Computed values

Calculations on the reaction SiHOC(CH3)(CHC(CH3)(O))* → acac* + SiH* on Ni/Si-terminated NiSi(010) (axes b < a < c) (acac: acetylacetonate) with rev-vdW-DF2 (remark: this method missed its lab check) yield a forward barrier Ea,fwd, referenced to the adsorbed reactant of 0.06 eV.
Calculations on HCO* → CH* + O* on Ir(111) precovered with 5.8 × 10¹⁴ CH cm⁻² (cell cross-section 1.03 nm^2) with optB88-vdW//rev-vdW-DF2 (remark: the same calculation in rev-vdW-DF2 missed its lab check on clean surfaces' barriers; the barrier may be too high, as the path starts above the reactants' lowest state) yield a forward barrier Ea,fwd, referenced to the adsorbed reactant of 1.92 eV, a reverse activation energy relative to the separately adsorbed products of 1.54 eV and a ΔEa,app (covered − clean), with gas-phase reference states of 0.76 eV.
With optB88-vdW//rev-vdW-DF2, we obtain for Mo(C6H6)2(a) → Mo(C6H6)(a) + C6H6(a) on the molybdenum (321) surface (remark: the same calculation in rev-vdW-DF2 missed its lab check; DFT didn't follow the whole path) a forward barrier Ea,fwd, referenced to the adsorbed reactant of 0.14 eV and a TS energy vs. gas-phase reactant of -4.42 eV.
With rev-vdW-DF2, we obtain for the reaction SiH2SiH2* → 2 SiH2* on Si-terminated MnP-type RhSi(011) (axes b < a < c) (remark: this method missed its lab check) a forward barrier Ea,fwd, referenced to the adsorbed reactant of 0.58 eV.
With RPBE//rev-vdW-DF2, we obtain for CH3NCH2(a) → CH2NCH2(a) + H(a) on the Cu(111) facet a forward barrier Ea,fwd, referenced to the adsorbed reactant of 1.48 eV and a TS energy vs. gas-phase reactant of 1.45 eV.
Calculations on the reaction CO2* → CO* + O* on Al/Co-terminated CoAl(110) with rev-vdW-DF2 (remark: this method missed its lab check) yield a forward barrier Ea,fwd, referenced to the adsorbed reactant of 0.24 eV and a TS energy vs. gas-phase reactant of -0.66 eV.
With RPBE//rev-vdW-DF2, we obtain for the reaction CH3C(C)CH3* → CH3C(C)CH2* + H* on Si-terminated Mo5Si3(110) a forward barrier Ea,fwd, referenced to the adsorbed reactant of 1.10 eV.
Calculations on SiHBr* → SiH* + Br* on the Si-terminated NbSi2(10-12) surface with optB88-vdW//rev-vdW-DF2 (remark: the same calculation in rev-vdW-DF2 missed its lab check; an earlier saddle may be higher) yield a forward barrier Ea,fwd, referenced to the adsorbed reactant of 0.37 eV.